{"compound": "Li lattice diffusion in face-centred cubic Rh", "method": "RPBE", "remark": "the same calculation in r2SCAN missed its lab check", "activation energy of diffusion, Ea, with any defect formation energy included [eV]": 3.23}
{"compound": "C diffusion along the Σ13 (510)[001] symmetric tilt grain boundary in fcc Cu", "method": "RPBE", "remark": "the same calculation in r2SCAN missed its lab check", "Ea along [001], with any defect formation energy included [eV]": 0.53, "Ea along [15̄0], with any defect formation energy included [eV]": 1.24, "activation energy difference relative to bulk diffusion, along the easiest direction [eV]": -0.53, "ΔQ + E_seg for the direction of lowest activation energy, with ΔQ = Qgb − Q_bulk [eV]": -1.28}
{"compound": "Zr diffusion along the coincidence interface of Cu(111) with C-terminated 3C-SiC(-1-1-1)", "system": "13:9 heterointerface supercell, azimuthal angle 13.9°, misfit strain of -1.4% and -1.4% accommodated in SiC", "method": "PBEsol", "remark": "the same calculation in r2SCAN missed its lab check; an idealized interface", "Ea along [1̄01], with any defect formation energy included [eV]": 1.80, "Ea along [12̄1], with any defect formation energy included [eV]": 1.80, "activation energy difference relative to bulk diffusion, along the easiest direction [eV]": 0.13, "ΔQ + E_seg for the direction of lowest activation energy, with ΔQ = Qgb − Q_bulk [eV]": -1.91}